DFT results

compound, symmetry, experiment, theory, bulk modulus [GPa]
PbLa4Si3O13, P63, -, r²SCAN, 124
monazite-type calcium sulphate, No. 14, "CaSO4 (anhydrite, Cmcm): bulk modulus = 54.9 GPa (single crystal, 298 K, adiabatic)", r²SCAN+rVV10, 58
Sb(BO3)(TeO3), P31c, -, r²SCAN+rVV10, 70
Ca5Y2Te7, I4/mmm, -, r²SCAN+rVV10, 48